Simulation summary

Formula & Symmetry & Method & Result \\
\hline
BaMg$_{30}$NiO$_{32}$ & #123 & r²SCAN+U & ⟨V$_{Bader}$⟩(Ba) 18.0 Å^3; ⟨V$_{Bader}$⟩(Mg) 4.6 Å^3; ⟨V$_{Bader}$⟩(Ni) 8.6 Å^3; ⟨V$_{Bader}$⟩(O) 14.3 Å^3 \\
Au$_5$Ga$_2$Al$_2$ & #2 & DFT (r2SCAN) & ⟨V$_{Bader}$⟩(Au) 23.2 Å^3; ⟨V$_{Bader}$⟩(Ga) 13.8 Å^3; ⟨V$_{Bader}$⟩(Al) 7.2 Å^3 \\
PdPtZn & #63 & DFT (r2SCAN) & ⟨V$_{Bader}$⟩(Pd) 15.1 Å^3; ⟨V$_{Bader}$⟩(Pt) 17.8 Å^3; ⟨V$_{Bader}$⟩(Zn) 10.2 Å^3 \\
LuScCoSi$_2$ & #12 & DFT (r2SCAN) & ⟨V$_{Bader}$⟩(Lu) 15.5 Å^3; ⟨V$_{Bader}$⟩(Sc) 11.0 Å^3; ⟨V$_{Bader}$⟩(Co) 15.5 Å^3; ⟨V$_{Bader}$⟩(Si) 20.8 Å^3 \\
Ti$_4$VZn$_5$ & #47 & DFT (r2SCAN) & ⟨V$_{Bader}$⟩(Ti) 12.1 Å^3; ⟨V$_{Bader}$⟩(V) 13.0 Å^3; ⟨V$_{Bader}$⟩(Zn) 17.8 Å^3 \\
CH7NO & Pbca & r²SCAN+rVV10 & ⟨V$_{Bader}$⟩(C) 9.1 Å^3; ⟨V$_{Bader}$⟩(H) 4.5 Å^3; ⟨V$_{Bader}$⟩(O) 15.1 Å^3; ⟨V$_{Bader}$⟩(N) 17.8 Å^3 \\
CaPbLa$_2$O$_6$ & #146 & DFT (r2SCAN) & ⟨V$_{Bader}$⟩(Ca) 11.4 Å^3; ⟨V$_{Bader}$⟩(Pb) 14.0 Å^3; ⟨V$_{Bader}$⟩(La) 19.6 Å^3; ⟨V$_{Bader}$⟩(O) 15.1 Å^3 \\
YPt$_2$Si$_2$ & #129 & DFT (r2SCAN) & ⟨V$_{Bader}$⟩(Y) 14.8 Å^3; ⟨V$_{Bader}$⟩(Pt) 23.9 Å^3; ⟨V$_{Bader}$⟩(Si) 11.6 Å^3 \\